Computed values

- O1 Si2 Sr6 (P2$_{1}$/c): HSE computed smallest direct band-gap energy E$_{g}$,dir 0.66 eV
- magnesium mercury selenide (Mg$_{2}$Hg$_{3}$Se$_{5}$) (I$\bar{4}$m2): HSE computed smallest direct band-gap energy E$_{g}$,dir 1.09 eV, computed E$_{g}$ (with SOC) 0.98 eV
- hafnium titanium oxide (HfTi$_{2}$O$_{6}$) (C2/m): HSE computed smallest direct band-gap energy E$_{g}$,dir 4.90 eV
- Cu2 Ge1 S1 Te3 Zn1 (Cm): HSE06+D3 computed smallest direct band-gap energy E$_{g}$,dir 0.85 eV, computed E$_{g}$ (with SOC) 0.53 eV, ρ$_{calc}$ 5.92 g/cm^3, signed distance to the hull of all other phases (positive above) 41 meV atom⁻¹
- BeAl2SiN4 (Pmn21), no spin: r²SCAN+rVV10 computed smallest direct band-gap energy E$_{g}$,dir 5.70 eV
- cesium lead telluride (Cs$_{2}$PbTe$_{3}$) (Pnma): HSE computed smallest direct band-gap energy E$_{g}$,dir 1.29 eV, computed E$_{g}$ (with SOC) 0.56 eV
- Hf1 I2 Se2 (C2/m): HSE computed smallest direct band-gap energy E$_{g}$,dir 2.31 eV, computed E$_{g}$ (with SOC) 2.17 eV, ρ$_{calc}$ 5.22 g/cm^3, signed distance to the hull of all other phases (positive above) 0 meV atom⁻¹
- Cu3VTe3Se (R3m): HSE computed smallest direct band-gap energy E$_{g}$,dir 1.52 eV, ρ$_{calc}$ 5.68 g/cm^3, signed distance to the hull of all other phases (positive above) 51 meV atom⁻¹
- Mg3CdS4 (P-43m): HSE computed smallest direct band-gap energy E$_{g}$,dir 3.81 eV, computed E$_{g}$ (with SOC) 3.78 eV
- Hg1 Li2 Se4 Si1 (I$\bar{4}$2m): HSE computed smallest direct band-gap energy E$_{g}$,dir 2.33 eV, computed E$_{g}$ (with SOC) 2.20 eV
- Ra5V3O12F (P63/m): HSE computed smallest direct band-gap energy E$_{g}$,dir 5.65 eV
- Ba3 Cl2 Er2 O5 (I4/mmm): HSE (remark: 4f levels left out) computed smallest direct band-gap energy E$_{g}$,dir 5.22 eV